Calculated properties

1. NH2/H-terminated AlN(10-10), with one NH2 per surface Al and one H per surface N, reaction N-H* + N-AlEt2* → (N)2AlEt* + C2H6 (later ligand exchange; following N-H* + AlEt3 → N-AlEt2* + C2H6; the grafted Al is bonded to one N and one NH2 of the surface), periodic surface cell, 0.93 nm²: r2SCAN+rVV10 change in activation barrier due to zero-point energy -0.12 eV, ZPE(separated products) − ZPE(initial state) -0.08 eV
2. GaAs (gallium arsenide) (space group F-43m, #216), C substituting for As at the As-core Lomer edge dislocation, Burgers vector 1/2⟨110⟩, line along ⟨110⟩, glide plane (001), core structure: 5/7 ring, one defect per 16.0 Å of line: dielectric-dependent r2SCAN hybrid on r2SCAN geometries (remark: the same calculation in r2SCAN missed its lab check in Si; includes the potential of a charged line, which depends on the cell; the crystal between the cell's cores is strongly sheared) E_b to the dislocation (q = -1, E_b > 0 attractive) 1.50 eV